Simulation summary

Task: estimate the transition-state theory on rev-vdW-DF2//r²SCAN+rVV10 result for the reaction Zn(CH3)2(g) → ZnCH3* + CH3* (dissociative adsorption) at two atoms of one trimer (bare As and bare As) on clean GaAs(111)B-2×2 (1.66 nm² cell) (remark: r2SCAN+rVV10 missed its lab check on barriers).
Answer: log₁₀ of the rate of crossing the barrier from the gas, per free site, in s⁻¹, at p = 1 Torr and T = 400 °C -4.0, log₁₀ of the rate of crossing the barrier from the gas, per free site, in s⁻¹, at p = 1 Torr and T = 550 °C -3.0, log₁₀ of the rate of crossing the barrier from the gas, per free site, in s⁻¹, at p = 1 Torr and T = 700 °C -2.2, log10 of the surface reaction rate constant in s⁻¹, starting from the adsorbed state, at 400 °C 5.7 and log10 of the surface reaction rate constant in s⁻¹, starting from the adsorbed state, at 550 °C 6.9

Task: estimate the transition-state theory on RPBE//r²SCAN+rVV10 result for the etch step (*O)3Si(CH3) + CF3(g) → (*O)3Si(CH2•) + CHF3(g) (CF3• taking H) on (101) surface of α-cristobalite SiO2 with a single-silanol density of 4.9 nm⁻² (1.63 nm² cell) (remark: r2SCAN+rVV10 missed its lab check on barriers; a barrierless path may exist; semilocal DFT tends to lower or remove radicals' barriers).
Answer: base-10 logarithm of the reaction rate in s⁻¹ per unoccupied site, starting from the gaseous reactant at 1 Torr and 25 °C -7.4, base-10 logarithm of the reaction rate in s⁻¹ per unoccupied site, starting from the gaseous reactant at 1 Torr and 250 °C -3.4 and base-10 logarithm of the reaction rate in s⁻¹ per unoccupied site, starting from the gaseous reactant at 1 Torr and 600 °C -1.0